indium phosphide InP, Be_In–Mg_In, charge 0, Cs symmetry, local vibrational mode: the 7th highest of 11 found about its light atoms, in a phonon gap by DFT-r2SCAN (remark: the defect has a further local mode, which wasn't calculated; further local modes may be missing) → fraction of the mode's kinetic energy localized on the defect's Be atom 0.32, mode KE fraction on one P (2.24 Å from defect Be) 0.24, mode KE fraction on one P (2.21 Å from defect Be) 0.22, fraction of the mode's kinetic energy on a P atom 2.19 Å from the defect's Be atom (larger fraction of 2 such atoms) 0.04, lower of the kinetic energy distribution (KED) fractions for the 2 phosphorus atoms 2.19 Å from the defect's beryllium 0.04, displacement angle θ relative to ⟨110⟩ (defect Be) 0 °